- NaCl-type ZrAs(110) surface: RPBE H adsorption energy (RPBE) -0.66 eV
- ThTc₂ (R3̄m): PBE enthalpy of formation -0.09 eV per atom
- Al2O3: the α-Al2O3(0001) surface with 1 O and 3 H added, structure f67b8b: PBEsol total energy change from the initial state -1.10 eV
- SnAs2O7 (C2/c), (010) surface: band alignment in G0W0 (on r2SCAN's bands) quasiparticle ionisation energy (IE) from G_0W_0 10.29 eV, G0W0 electron affinity of the most stable surface 4.48 eV
- ScGaO₃ (P6₃cm): r2SCAN net spin moment 0.00 μB per atom
- Cs2SnBrF5 (I4mm), (100) surface: r2SCAN+rVV10 surface energy per unit area 0.19 J m⁻²
- TbRu₂Si₂(001) surface (I4/mmm): r2SCAN surface energy per unit area 1.62 J m⁻²
- BaSrPtHg (F-43m): r2SCAN enthalpy of formation -0.62 eV per atom
- BaCu₂AsF (R3̄m): r2SCAN V/N 18.5 Å³ per atom
- CuBSeS (Pna2₁): HSE06 calculated direct band gap 3.04 eV
- Ba2IrPtGa2 (P21): r2SCAN V/N 26.7 Å³ per atom
- IrBe(310) surface (Pm3̄m): PBE surface energy per unit area 2.56 J m⁻²
- elpasolite Cs₂LiLaCl₆: HSE06 calculated direct band gap 6.32 eV
- Mg3AlP3 (P2/m): r2SCAN enthalpy of formation -0.75 eV per atom
- Rb2O2 (Immm): r2SCAN enthalpy of formation -1.13 eV per atom; vs lab value: formation enthalpy = -472 kJ/mol (298 K)
- PaRh₃Be(211) surface (Pm3̄m): r2SCAN work function 4.17 eV